Computed values

compound  case  functional  remark  ¹⁷O NMR quadrupolar coupling parameter C_Q [MHz]
a-InZnO (In:Zn = 2:1)  O atom (bonded to 3 In and 1 Zn; 3.76 Å from the defect) at an O vacancy holding one H (charge +1; as H on metal; the missing O was bonded to 2 In and 2 Zn; nearest metals Zn at 2.2 Å, Zn at 2.3 Å, In at 2.3 Å, In at 2.6 Å and In at 3.0 Å)  LAK on r2SCAN geometries  such values missed their lab check; a learned potential made the glass  -3.34
a-In–Ga–Zn–O with cation ratio In:Ga:Zn = 3:2:1  O atom (bonded to 2 In, 1 Ga and 1 Zn at 1.99 to 2.30 Å), defect-free quenched configuration #3  HSE06 on r2SCAN geometries  such values missed their lab check; a learned potential made the glass  2.66
a-GaZnO (Ga:Zn = 5:1)  O atom (bonded to 3 Ga; 3.65 Å from the defect) at an O vacancy holding one H (charge -1; as H on metal; the missing O was bonded to 3 Ga; nearest metals Ga at 1.6 Å, Ga at 1.7 Å, Ga at 2.2 Å, Ga at 3.2 Å and Ga at 3.3 Å)  LAK on r2SCAN geometries  such values missed their lab check; a learned potential made the glass; metals trap two of the electrons  5.35
a-In–Ga–Zn–O with cation ratio In:Ga:Zn = 5:1:3  O atom (bonded to 4 In at 2.15 to 2.26 Å), defect-free quenched configuration #6  HSE06 on r2SCAN geometries  such values missed their lab check; a learned potential made the glass  -1.65